Calculated properties

Q: What does DFT-r2SCAN give for MnRuO4 (I41md)?
A: The energy by which the lowest altermagnetic ordering is favored over its best non-AM competitor is 10.7 meV per magnetic atom, the avg. altermagnetic splitting ΔE_avg is 0.147 eV, the maximum altermagnetic spin splitting is 0.68 eV and the maximum spin polarization of the current over all directions is 17 %.

Task: estimate the r2SCAN+U result for lead nickelate (#161).
Answer: energy by which the lowest altermagnetic ordering is favored over its best non-AM competitor 12.8 meV per magnetic atom, avg. altermagnetic splitting ΔE_avg 0.035 eV and maximum altermagnetic spin splitting 0.20 eV

Q: What does r2SCAN+U give for AgFe2OF5 (#44)?
A: The energy by which the lowest altermagnetic ordering is favored over its best non-AM competitor is 37.0 meV per magnetic atom, the avg. altermagnetic splitting ΔE_avg is 0.015 eV and the maximum altermagnetic spin splitting is 0.08 eV.

Task: estimate the PBE+U result for NiFeO(PO4) (#15).
Answer: energy by which the lowest altermagnetic ordering is favored over its best non-AM competitor 13.1 meV per magnetic atom, avg. altermagnetic splitting ΔE_avg 0.096 eV and maximum altermagnetic spin splitting 0.42 eV

Task: estimate the r2SCAN+rVV10 result for CsCuCoF6 (#4).
Answer: energy by which the lowest altermagnetic ordering is favored over its best non-AM competitor 2.3 meV per magnetic atom

Task: estimate the DFT-r2SCAN result for Mn6Fe3Ga (#109).
Answer: energy by which the lowest altermagnetic ordering is favored over its best non-AM competitor 100.4 meV per magnetic atom, avg. altermagnetic splitting ΔE_avg 0.017 eV, maximum altermagnetic spin splitting 0.17 eV and maximum spin polarization of the current over all directions 3 %

Q: What does DFT-PBE give for Li3Mn2GeP (#99)?
A: The energy by which the lowest altermagnetic ordering is favored over its best non-AM competitor is 3.3 meV per magnetic atom, the avg. altermagnetic splitting ΔE_avg is 0.106 eV, the maximum altermagnetic spin splitting is 0.61 eV and the maximum spin polarization of the current over all directions is 16 %.

Task: estimate the DFT-r2SCAN result for manganese silicon nitride (#92).
Answer: energy by which the lowest altermagnetic ordering is favored over its best non-AM competitor 23.3 meV per magnetic atom

Task: estimate the r2SCAN+rVV10 result for Sr2Mn2SbAs3 (Imm2).
Answer: energy by which the lowest altermagnetic ordering is favored over its best non-AM competitor 0.8 meV per magnetic atom and avg. altermagnetic splitting ΔE_avg 0.006 eV

Task: estimate the r2SCAN+U+rVV10 result for MnI2 (Pnnm).
Answer: energy by which the lowest altermagnetic ordering is favored over its best non-AM competitor 8.7 meV per magnetic atom

Q: What does DFT-r2SCAN give for VMoBr6 (P42/m)?
A: The energy by which the lowest altermagnetic ordering is favored over its best non-AM competitor is -16.7 meV per magnetic atom, the avg. altermagnetic splitting ΔE_avg is 0.000 eV, the maximum altermagnetic spin splitting is 0.00 eV and the maximum spin polarization of the current over all directions is 0.0 %.

Task: estimate the DFT-r2SCAN result for MnFeO2(OH)2 (#43).
Answer: energy by which the lowest altermagnetic ordering is favored over its best non-AM competitor 8.6 meV per magnetic atom and maximum altermagnetic spin splitting 0.49 eV